formula & symmetry & system & functional & remark & result \\
\hline
ZrNi8 & I4/mmm & - & PET-OMat-S (machine-learned potential) & without LO-TO splitting & maximum zone-center phonon frequency (no LO-TO splitting) 267 cm^-1 \\
Ni7PtSn8 & P-3m1 & -1.5% uniaxial strain along [1-100] & GGA-PBEsol & - & computed energy gap 0.00 eV \\